Calculated properties

one-shot HSE06 on r2SCAN+rVV10 orbitals and geometries predicts that a free-standing (-111) film of 6 cation layers cut from monoclinic (P21/c) HfO2 (2×1 cell, bare, doped with 2 Y for Hf and 1 O vacancy per 87 Å² cell, dopants in the second cation layer) (remark: the same calculation in r2SCAN+rVV10 missed its lab check; includes a move of the O vacancy to the surface) has an energy change on moving Y from the middle of the film to this layer (negative if favorable) of -0.242 eV per Y. one-shot HSE06 on r2SCAN+rVV10 orbitals and geometries predicts that a free-standing (010) slab of polar orthorhombic (Pca21) Hf0.5Zr0.5O2 with 6 cation layers (polar axis c, Hf and Zr in alternate planes, 2×1 cell, bare, doped with 2 Y for Hf and 1 O vacancy per 53 Å² cell, dopants in the second cation layer) (remark: the same calculation in r2SCAN+rVV10 missed its lab check; includes a move of the O vacancy to the surface; includes a rearrangement of a face with the dopants in the middle) has an energy change on moving Y from the middle of the film to this layer (negative if favorable) of 0.069 eV per Y.